* Gd3NbO7 (C2221, No. 20), pressure: 15 GPa: r²SCAN largest on-site spin moment 6.742 Bohr magnetons
* PuAl2 (Cmmm): DFT-LDA largest on-site spin moment 4.416 Bohr magnetons